Formula; Symmetry; Case; Theory; Remark; Electron affinity [eV]
Ca3CuIrO6; C2/c; (010) surface, ending in Ca2O2 over Ca, from the bulk band edges; HSE06; -; 2.25
(111)-oriented Ba6ZrO8 surface; #225; terminated by a half layer of Ba over O, from the bulk band edges; r2SCAN; -; -0.92
(0001)-oriented Na4CdP2 surface; #166; terminated by Na over P, from the bulk band edges; HSE06; -; 2.15
(100)-oriented Cu2ZnSiTe2Se2 surface; #42; terminated by a half layer of Cu over Se, from the bulk band edges; HSE06; -; 4.47
thallium trifluoride (TlF3); #62; (010)-oriented surface, terminated by F over TlF, from the bulk band edges; HSE06; -; 7.96
(102)-oriented ZrSeS2 surface; #11; terminated by a half layer of S over a half layer of S, Zr, a half layer of S, Se, Se, a half layer of S and Zr, from the bulk band edges; HSE06; -; 4.33
(100)-oriented wurtz-stannite AgCd2GaSe4 surface; -; terminated by AgGaSe2 over Se, from the bulk band edges; HSE06; -; 4.59
MgHf2O5; Cmcm; (110) surface, ending in 2 O over O, from the bulk band edges; r2SCAN; -; 1.58
In2Si2O7; C2/m; (010) surface, ending in In over 2 O, from the bulk band edges; HSE06; -; 3.12
(010)-oriented ordered Hf0.75Ti0.25O2 surface; #2; terminated by 2 O over O, from the bulk band edges; r2SCAN; -; 4.40
(01-11)-oriented CaCu2F9 surface; #150; terminated by F over 3 F, from the bulk band edges; HSE06; "The work function lies outside the usual range, so it may be wrong; The electron affinity lies outside the usual range, so it may be wrong"; 8.70
(311)-oriented VIrGe surface; #216; terminated by a half layer of Ir over Ge, from the bulk band edges; r2SCAN; -; 4.15
Y3SbO7; Cmcm; (001) surface, ending in 2 O over YSb, from the bulk band edges; r2SCAN; -; 2.10
(100)-oriented Ba6Fe8S15 surface; #87; terminated by a half layer of Ba over 2 S, from the bulk band edges; HSE06; -; 3.47
Bi(HSeO3)(SeO3); #36; (100)-oriented surface, terminated by 2 O over BiHSe2O2, from the bulk band edges; HSE06; -; 1.81
(010)-oriented CoPO3F·3H2O surface; #2; terminated by H over H and F, from the bulk band edges; HSE06; -; 1.55
barium zinc oxide (BaZnO2); #152; (10-10)-oriented surface, terminated by O over Ba, from the bulk band edges; r2SCAN; -; 1.62
(11-1)-oriented Ba4ErRu3O12 surface; #8; terminated by BaO over BaO, from the bulk band edges; r2SCAN; 4f levels left out; 2.29
(112)-oriented LaY(AsO4)2 surface; #82; terminated by O over 2 O, from the bulk band edges; HSE06; -; 2.40
barium tetragermanate (BaGe4O9); #150; (10-10)-oriented surface, terminated by O over O and BaGe2O, from the bulk band edges; HSE06; -; 4.00
Sr3V2H2O5; Immm; (101) surface, ending in H over Sr and H, from the bulk band edges; HSE06; -; 0.76
zinc molybdenum oxide (ZnMoO4); #13; (001)-oriented surface, terminated by O over O and ZnMo, from the bulk band edges; r2SCAN; -; 5.78
(10-10)-oriented ordered Cd0.2Zn0.8S surface; #156; terminated by Zn5S5 over Cd2Zn3S5, from the bulk band edges; HSE06; -; 3.94
(100)-oriented barium tungsten oxide-II surface; -; terminated by O over O, O, O and Ba2W2, from the bulk band edges; r2SCAN; -; 3.07
(100)-oriented CuIn2PS2 surface; #119; terminated by CuIn2PS2 over CuIn2PS2, from the bulk band edges; r2SCAN; -; 4.70
beryllium selenide (BeSe); #136; (110)-oriented surface, terminated by a half layer of Be2Se2 over Be, from the bulk band edges; HSE06; -; 2.71
AgCuS; Pnma; (010) surface, ending in AgCuS over AgCuS, from the bulk band edges; r2SCAN; -; 4.32
Mg3ZnO4; Cm; (010) surface, ending in Mg3ZnO4 over Mg3ZnO4, from the bulk band edges; HSE06; -; 2.33
(011)-oriented CdAsP surface; #24; terminated by a half layer of Cd over As, from the bulk band edges; HSE06; -; 3.23
(10-1)-oriented BiSbTe3 surface; #11; terminated by Te over Te and Sb, from the bulk band edges; HSE06; -; 4.33
rubidium tetraperoxotantalate (Rb3Ta(O2)4); #121; (110)-oriented surface, terminated by a half layer of Rb over O, from the bulk band edges; r2SCAN; -; 0.12
FeGa2S4; P-3m1; (0001) surface, ending in S over Ga, from the bulk band edges; HSE06; -; 3.45